Computed values

In the lab, CaF2 (fluorite, Fm-3m) shows a formation enthalpy of -1215 kJ/mol (298 K). At the PBEsol level, PbCl2-type CaF$_2$ shows a formation energy of -3.91 eV per atom.
According to PET-OMAD-S (machine-learned potential), ZrSi$_5$C$_6$ (R3, #146) has a formation energy of -0.14 eV per atom.
According to r2SCAN, Au$_3$PSSe$_3$ (Cm, #8) has a formation energy of 0.01 eV per atom.
At the LDA level, the zirconium molybdenum nitride ZrMoN (P4/nmm, #129) shows a formation energy of -1.44 eV per atom.
According to PBEsol, the hafnium gallium carbide Hf$_2$GaC (R3m, #160) has a formation energy of -0.78 eV per atom.
According to MACE-MPA-0 (machine-learned potential), the vanadium cobalt selenide V$_6$CoSe$_2$ (P$\bar{6}$2m, #189) has a formation energy of -0.24 eV per atom.
At the SevenNet-0 (machine-learned potential) level, the Ba-Zn-Sn compound BaZn$_2$Sn (R$\bar{3}$m, #166) shows a formation energy of -0.34 eV per atom.
According to LDA, the calcium sulfide CaS$_3$ (Aea2, #41) has a formation energy of -1.16 eV per atom.